Simulation summary

r2SCAN+rVV10 gives BaPd2InSb (P4/nmm) a mean Bader basin volume (Ba) of 26.2 Å³, a mean Bader basin volume (Pd) of 23.7 Å³, a mean Bader basin volume (In) of 22.4 Å³ and a mean Bader basin volume (Sb) of 25.7 Å³.
r²SCAN predicts that Ru2MgO6 (P-31m, no. 162) has a mean Bader basin volume (Mg) of 5.0 Å³, a mean Bader basin volume (Ru) of 9.7 Å³ and a mean Bader basin volume (O) of 12.3 Å³.
r²SCAN gives Ru2LaSrO6 (Pmn2_1, no. 31) a mean Bader basin volume (Sr) of 15.1 Å³, a mean Bader basin volume (La) of 17.4 Å³, a mean Bader basin volume (Ru) of 11.0 Å³ and a mean Bader basin volume (O) of 11.4 Å³.
r²SCAN predicts that Rh2Y2Ge (C2/c, no. 15) has a mean Bader basin volume (Y) of 15.7 Å³, a mean Bader basin volume (Rh) of 23.4 Å³ and a mean Bader basin volume (Ge) of 21.0 Å³.
r²SCAN gives CrTiAs (Pnma, no. 62) a mean Bader basin volume (Ti) of 11.2 Å³, a mean Bader basin volume (Cr) of 12.5 Å³ and a mean Bader basin volume (As) of 21.1 Å³.
r²SCAN gives Os4CeSb12 (Im-3, no. 204) a mean Bader basin volume (Ce) of 23.0 Å³, a mean Bader basin volume (Os) of 21.7 Å³ and a mean Bader basin volume (Sb) of 25.0 Å³.
r²SCAN gives PuBa2O3N (Immm, no. 71) a mean Bader basin volume (Ba) of 25.1 Å³, a mean Bader basin volume (Pu) of 14.6 Å³, a mean Bader basin volume (O) of 16.0 Å³ and a mean Bader basin volume (N) of 13.9 Å³.
r2SCAN+rVV10 gives In2HfBr6 (R-3) a mean Bader basin volume (In) of 30.8 Å³, a mean Bader basin volume (Hf) of 12.4 Å³ and a mean Bader basin volume (Br) of 34.9 Å³.